When BN adspecies on the Al termination of Al3Ta(110) is calculated with optB88-vdW//rev-vdW-DF2 (remark: the same calculation in rev-vdW-DF2 missed its lab check), the ΔE_form with BH3, NH3 and H2 gases as the energy reference is -0.95 eV. We ran harmonic transition-state theory on RPBE//rev-vdW-DF2 on the reaction Ir(acac)(CO)2* → Ir(acac)(CO)* + CO* on Ir(111) precovered with 5.0 O per nm² (1.61 nm² cell, acac: acetylacetonate) (remark: may be too fast, as any rise to the separated fragments isn't counted) and found that its decadic logarithm of the forward rate coefficient in s⁻¹ at 200 °C is 8.6, its decadic logarithm of the forward rate coefficient in s⁻¹ at 300 °C is 9.4, its decadic logarithm of the forward rate coefficient in s⁻¹ at 400 °C is 9.9 and its log10(reaction probability per collision from the gas) at 300 °C, site blocking by the layer ignored is -7.0. We ran r2SCAN+rVV10//rev-vdW-DF2 on the elementary step CH3C(CH)CH2* + * → CH3C(CH)CH* + H* on W(110) (remark: the same calculation in rev-vdW-DF2 missed its lab check) and found that its barrier height from the adsorbed reactant to the transition state is 0.32 eV. When an interstitial hydrogen atom in Si (q = +1, n_def = 1 × 10²⁰ cm⁻³, no scattering by free carriers) is calculated with PBEsol (partly with r2SCAN force constants) + T-matrix and Boltzmann transport (remark: the same calculation in r2SCAN missed its lab check on dopants that give free carriers; rough, as an atom is too loosely held to be harmonic; rough, as it relaxed to another structure than r2SCAN's; that move may be an artifact of one k-point; rough, as its distortion may be an artifact of one k-point), the relative decrease in lattice thermal conductivity κ_L at 300 K is 30 % and the defect contribution to the thermal resistivity at 300 K is 3.2 m K/kW. When H interstitial in an amorphous Ga-Zn mixed oxide (Ga:Zn = 5:1 by moles of metal) (-1 charge state, OH with O bonded to Ga×2 (1.96/1.98 Å), d(H···O) = 1.99 Å to the next O) is calculated with r2SCAN (remark: a learned potential made the glass; this method's wavenumbers just missed their lab check), the O-H stretching vibration wavenumber without anharmonic correction is 3657 cm⁻¹, the r(O–H) is 0.969 Å and the Bader charge on H is 0.58 e. When tetrakis(dimethylamido)hafnium adsorbed on a full inhibitor layer of butanethiol (bound by BuSH + OH* → C4H9S* + H2O; 3.0 per nm²), less one molecule per cell, on hydroxylated monoclinic ZrO2(-111), with 4.5 bridging OH per nm² (1.33 nm² cell) is calculated with r2SCAN+rVV10 (remark: not checked against measurements), the molecular adsorption energy (negative if bound) is -1.51 eV. We ran r2SCAN on Mg on Hf's site next to a vacancy of O in HfZrO4 (Pc) (polar orthorhombic phase, Hf and Zr in alternate (001) planes, charge -2, on the O site with 2 Hf at 2.13 to 2.25 Å and 2 Zr at 2.13 to 2.26 Å) (remark: such values missed their lab check) and found that its defect-induced change in the 1s binding energy of one oxygen atom 1.9 Å from the center of the defect (initial-state model, relative to the perfect crystal) is -0.63 eV, its O 1s ΔBE (initial state, defective minus perfect crystal, 2-atom average at 2.1 Å from the defect center) is -0.68 eV, its initial-state O 1s core-level shift (CLS, binding-energy scale) from the perfect lattice for one atom in the shell 2.9 Å from the defect center, ranked 3rd of the shell's 3 site classes by decreasing value is -0.66 eV, its O 1s BE shift vs. defect-free bulk in the initial-state approximation (single atom 2.9 Å from the defect centre, 2nd highest in value of 3 environments at this distance) is -0.59 eV, its initial-state O 1s core-level binding-energy shift relative to the perfect crystal (single atom 2.9 Å from the defect center, highest value among 3 inequivalent sites at that distance) is -0.15 eV and its defect-induced change in the 1s binding energy of one oxygen atom 3.1 Å from the center of the defect (initial-state model, relative to the perfect crystal) is -0.26 eV. When the reaction Si3H8* → SiH3SiHSiH3* + H* on Ru/Si-terminated CsCl-type RuSi(110) precovered with 1.2 dmbd per nm² (1.7 nm² cell, dmbd: 2,3-dimethylbutadiene) is calculated with rev-vdW-DF2 (remark: this method missed its lab check on clean surfaces' barriers; the surface itself rearranges; the clean surface was searched harder than the layer; the clean surface's cell may differ in width), the change in transition-state energy from the clean surface, with both energies relative to the gas is 0.27 eV. We ran ωB97M-V//ωB97X-D3(BJ) on the entrance-channel complex of the protolysis Al(CH3)3(g) + CH3CH(CH3)OH(g) → Al(CH3CH(CH3)O)(CH3)2(g) + CH4(g) (singlet spin state) (remark: not checked against measurements) and found that its enthalpy at 298 K with respect to the infinitely separated reactants is -86.4 kJ mol⁻¹. We ran r2SCAN+rVV10 on the reaction HfBr3* + F* → HfFBr3(g) at the added Hf atom (originally bonded to 6 F) on HfF4(100) surface with one added formula unit of HfF4 (surface area of 1.52 nm² per cell) (remark: not checked against measurements) and found that its E_des of the etch product is 1.84 eV. We ran ωB97M-V without VV10//ωB97X-D3(BJ) on gaseous Co(EtCp)2 (name: bis(ethylcyclopentadienyl)cobalt) (remark: not checked against measurements) and found that its mean static electronic polarizability volume α′ is 25.8 Å3. We ran r2SCAN on a Zn atom (bonded to 4 O at 1.94 to 2.09 Å) in amorphous InGaZnO4 (cooled at 3 K/ps) (defect-free, quenched sample 7) (remark: such values missed their lab check; a learned potential made the glass; the sign means little, as η is near 1) and found that its ⁶⁷Zn C_Q is 17.8 MHz and its quadrupolar asymmetry is 0.98.